When MoPd4 (R-3m) (-1.5% biaxial strain in the (0001) plane) is calculated with DFT (r2SCAN), the strain normal to the (0001) plane is 1.057 %.